Calculations on In₂Al₂P₃As (Amm2, #38) with B3LYP (remark: doubtful: it includes the strain energy of another functional's geometry) yield an enthalpy of mixing ΔH_mix from the Amm2 end members In₄P₃As and Al₄P₃As of 14.26 meV per atom.
Calculations on InAl₃P₃As (Amm2, #38) with DFT (PBE) (remark: doubtful: it includes the strain energy of another functional's geometry) yield an enthalpy of mixing ΔH_mix from the Amm2 end members In₄P₃As and Al₄P₃As of 27.05 meV per atom.